Simulation summary

Task: estimate the hybrid DFT (HSE06) result for w-BN in #186.
Answer: calculated bandgap energy 6.5 eV
In experiments on BN (hexagonal, P63/mmc), the band gap is 5.97 eV (single crystal).

Q: What does DFT (r2SCAN) give for NbZrY2N4 in #10?
A: The volume-normalized absorption cross section of a small nanosphere in water (400–700 nm) is 42 μm²/μm³ and the volume-normalized absorption cross section of a small nanosphere in water (700–1350 nm) is 5.0 μm²/μm³.

Q: What does hybrid DFT (HSE06) give for WNaCl6 in #15?
A: The largest magnitude of the magnetisation integrated over one W-centred atomic sphere is 0.59 Bohr magnetons.

Task: estimate the DFT (r2SCAN) result for Co3Ti2Ge in #194 (remark: metallic, and in good metals electrons carry most of the heat).
Answer: B/G 4.27, compressional wave velocity 5.73 km s⁻¹, speed of sound (transverse waves) 2.42 km s⁻¹, mean sound velocity v_m 2.74 km s⁻¹, Debye temp. 351 K and κ_ph,min 1.1 W m⁻¹ K⁻¹